Simulation summary

Compound; Space group; Functional; Result
Be2Cd3S3Se2; No. 160; GGA-PBEsol; formation energy from the elements -0.61 eV atom⁻¹
Cd3ZnSTe3; P3m1; GGA-PBEsol; "lowest optical phonon frequency at Γ (imaginary shown as negative) 24.28 cm-1; orientation-averaged phonon thermal conductivity at 300 K 3.801 W m⁻¹ K⁻¹; in-plane (⊥ c) lattice thermal conductivity at 300 K 4.147 W m⁻¹ K⁻¹; κ_L,c(300 K) 3.107 W m⁻¹ K⁻¹; isotopically pure lattice thermal conductivity κ_pure at 300 K, averaged over x, y and z 3.859 W m⁻¹ K⁻¹"